DFT results

| Formula | Symmetry | Method | net magnetization [μB/atom] |
|---|---|---|---|
| HgCdBe3Se5 (mercury cadmium beryllium selenide) | C2221 | r2SCAN | 0.00 |